Simulation summary

## loss of one Br atom from adsorbed MoBr4 to the Mo(110) surface, leaving MoBr3* and Br*, at a nitrogen precoverage of 8.0 atoms per nm², 1.12 nm² of surface per periodic cell
rev-vdW-DF2 results
remark: this method missed its lab check on clean surfaces' barriers; the saddle has no imaginary mode on a rigid slab; the layer rearranges into a higher form than its reference, and a lower one may exist; the clean surface's value is doubtful
transition-state energy relative to that on the clean surface, both referenced to the gas phase: 3.30 eV

## formation of CHOH* and O* from HCOOH* on the Ru(0001) slab with EtCp preadsorbed at a surface density of 1.3 nm⁻², 1.59 nm² of surface per periodic cell
optB88-vdW//rev-vdW-DF2 results
remark: the same calculation in rev-vdW-DF2 missed its lab check on clean surfaces' barriers; the clean surface's cell may differ in width
transition-state energy relative to that on the clean surface, both referenced to the gas phase: 0.05 eV